First-principles data

When K6PbGeSe6 (space group Cm) is calculated with PBEsol0 (remark: doubtful: it includes the strain energy of another functional's geometry), the energy of mixing from K3GeSe3 and K3PbSe3 in the C2/m structure is -2.433 meV/atom.